r2SCAN+rVV10 run on low-cristobalite SiO2(101) carrying 4.9 single silanol (≡Si–OH) sites per nm², etch step (*NH)Si(CH3)3 + HCl(g) → *NH2 + SiCl(CH3)3(g) (HCl breaking the last Si-N back bond), 1.63 nm² surface cell (remark: the saddle covers only a later part of the step) finished: change in the cell's outward dipole (at the transition state, from the surface before the step) = -0.14 e Å
r2SCAN+rVV10 run on hydrogen-passivated Si(100)-2×1 surface with one hydrogen atom on each dimer atom, etch step (*Si)2(*SiH)Si• + COF2(g) → (*Si)2(*SiH)SiF + COF(g) (the dangling bond taking F from COF2), 1.18 nm² surface cell finished: change in the cell's outward dipole (at the transition state, from the surface before the step) = -0.09 e Å, Hirshfeld charge of the reacting Si atom (at the transition state) = 0.10 e, Hirshfeld charge of the reacting C atom (at the transition state) = 0.25 e, Hirshfeld charge of the reacting F atom (at the transition state) = -0.09 e, change in the cell's outward dipole (after the step, with any gaseous product gone, from the surface before the step) = -0.12 e Å